| Crystal | Space group | System | Theory | Remark | Result | experiment |
|---|---|---|---|---|---|---|
| ordered Al0.5In0.25Ga0.25Te0.25Se0.75 | #8 | 2D slab, thickness 1 layer | PBE+D3(BJ) | - | cleavage energy 0.29 J/m2 | - |
| cristobalite-type germanium(IV) oxide | #92 | (001) face, thickness t = 9.0 Å | DFT-PBEsol | - | mean distance to the nearest neighbour 1.722 Å; distance between the film's outermost nuclei 8.412 Å; shortest distance between two atoms 1.629 Å | - |
| BN | F-43m | (110) surface, 5.1 Å film | DFT-r2SCAN | - | electron affinity 3.58 eV | BN (cubic, F-43m): electron affinity -0.3 eV |
| SnPb3S2Se2 | - | 2D slab | PET-MAD-S 1.6 (machine-learned potential) | - | energy of mixing from Sn2SSe and Pb2SSe as such sheets -3.316 meV/atom | - |
| Nb4TaC2N3 | #6 | - | DFT-r2SCAN | - | density of states within about 0.4 eV of the Fermi level 0.441 states/eV per atom | - |
| BeCdZnSe3 | #156 | (11-20) face, thickness t = 5.9 Å | PBEsol+D3(BJ) | - | calculated band gap 2.00 eV | - |
| GaBAl2As2Sb2 | #8 | (010) face, thickness t = 4.0 Å | PET-MAD-S 1.6+D3(BJ) (machine-learned potential) | - | surface energy 0.68 J/m2 | - |
| HfVSi4 | #38 | (010) face, thickness t = 8.9 Å | DFT-r2SCAN | - | surface energy 1.75 J/m2 | - |
| ordered In0.4Ga0.6P | #160 | (11-20) face, thickness t = 5.9 Å | rSCAN | doubtful: it includes the strain energy of another functional's geometry | surface energy 0.81 J/m2 | - |
| Rb2KAsClF5 | #107 | - | DFT-PBEsol | - | hole mass (harmonic mean over directions) 3.171 m_e | - |
| TiTaAl4 | #38 | - | MACE-MPA-0 (machine-learned potential) | without LO-TO splitting | top optical phonon 343 cm-1 | - |
| ordered VCoSn0.5Si0.5 | #115 | - | PET-OMat-S (machine-learned potential) | - | energy of mixing from VCoSi and VCoSn in the F-43m structure 43.04 meV/atom | - |
| TiWNi4 | #12 | - | revPBE | - | density of states within about 0.2 eV of the Fermi level 0.607 states/eV per atom | - |
| B2 potassium iodide | - | - | optB86b-vdW | doubtful: it includes the strain energy of another functional's geometry | energy of formation -1.75 eV/atom | KI (Fm-3m): formation enthalpy -327.65 kJ/mol, or -1.6979 eV/atom (298 K) |
| CsRbPdBiAs | #38 | - | DFT-PBE | - | mean electron mass 0.25 m_e | - |
| PbGeO4 | Cmmm | (010) surface, 10.3 Å film | DFT-PBE | - | ionization energy 7.13 eV | - |
| Ba2LaRuO6 | #148 | - | optB88-vdW | - | energy of formation -2.79 eV/atom | - |
| 2-MnP4 | P-1 | - | DFT-PBEsol | - | energy of formation -0.47 eV/atom | - |
| ordered Ta0.5Nb0.5N | #44 | - | DFT-PBEsol | - | energy of formation -1.38 eV/atom | - |
| ordered Ge0.5Si2.5N4 | #82 | neutral Si monovacancy (site 2 of 2), 28-atom cell, μ_i = μ_i(pure element) | DFT-r2SCAN | - | defect formation energy 10.22 eV | - |
| HfSn3Te8 | - | 2D slab | DFT-PBEsol | - | density of states within about 0.4 eV of the Fermi level 0.411 states/eV per atom | - |
| AuTl2 | #140 | (101) face, thickness t = 8.9 Å | DFT-PBEsol | - | surface energy 0.44 J/m2 | - |
| MgTi2O4 | #63 | - | revPBE | - | volume 10.2 Å³/atom | - |
| MgScPtSi | #186 | - | DFT-PBEsol | - | energy of formation -0.77 eV/atom | - |